First-principles data

PbHgS2 (space group P3m1), at 2 GPa by LDA → conduction-band effective mass 0.34 m₀
Co₃PtNi₂ (space group P3m1, trigonal) by LDA → average DOS within approximately ±0.2 eV of the Fermi level 1.135 states/eV per atom, spin polarisation in the vicinity of the Fermi level -68.49 %, max. atomic spin moment m_s 1.718 μB, orbital magnetic moment of the most magnetic element 0.074 μB
ordered In₀.₇₅Al₀.₂₅As₀.₅Sb₀.₅ (space group P4̄m2, tetragonal) by PBEsol → mean atomic volume 29.6 Å^3/atom
LiGa₃ (space group Pm3̄m, cubic) by r2SCAN+SOC → average DOS within approximately ±0.4 eV of the Fermi level 0.276 states/eV per atom
Ga₇P₂As₂Sb₃ (space group R3m, rhombohedral) by r2SCAN → computed band-gap energy 0.00 eV
Mg2Al2ZnS6 (space group C2/m) by r2SCAN → direction-averaged hole mass m_h (harmonic mean) 0.739 m₀
ordered Hf₂In₀.₅Ga₀.₅ (space group Cmmm, orthorhombic), -1.2% uniaxial strain along [010] by PET-OMat-S (machine-learned potential) → E_strain 0.490 meV atom⁻¹, axial stress under uniaxial loading (tensile positive) -0.637 GPa
LaOs2Hg2C (space group P4/mmm), on the lattice of LaOs2Zn2C by OFR2 → average DOS within approximately ±0.2 eV of the Fermi level 0.466 states/eV per atom
PtHg7 (space group Fm-3m) by rMS-RPBEl → computed band-gap energy 0.00 eV
In₂GaP₂As (space group Immm, orthorhombic) by r2SCAN → distance from indium to the furthest atom in its first coordination sphere 2.811 Å
SrMg₂Au₂Pb₂ (space group R3̄m, rhombohedral), on the lattice of SrMg2Au2Sn2 by r2SCAN → average nearest-neighbor distance 2.890 Å, avg. NN distance at the Pb site (10 neighbors) 3.141 Å
double perovskite MgLa₂GeO₆, -2% biaxial strain in the (0001) plane by HSE06 → computed minimum direct band gap 6.208 eV, E_strain 11.27 meV atom⁻¹, average in-plane normal stress (+ tensile, − compressive) -7.677 GPa
Cu3Ni (space group P63/mmc) by r2SCAN → E_form 0.04 eV atom⁻¹
In₂NbVO₈ (space group P2, monoclinic) by PBEsol (remark: doubtful) → direction-averaged hole mass m_h (harmonic mean) 1.264 m₀
TiIrRhCd (space group F-43m) by PBEsol (remark: without LO-TO splitting) → highest phonon wavenumber at q = 0 (without LO–TO splitting) 209 1/cm
Cu₂Al₅ (space group I4/mmm, tetragonal), -0.75% biaxial strain in the (100) plane by SevenNet-0 (machine-learned potential) → mean atomic volume 14.9 Å^3/atom